Computed values

crystal  space group  system  functional  result
F4Fr2Mg(100) surface  I4/mmm  10.5 Å film  HSE06  mean distance to the nearest neighbour 2.287 Å; distance between the film's outermost nuclei 8.549 Å; shortest distance between two atoms 1.914 Å
Al2Cr  Cmcm  substitutional Ga impurity at the Al site (GaAl) (next to 8 Al and 6 Cr), 1 in 32  MACE-MPA-0 (machine-learned potential)  substitution energy 0.25 eV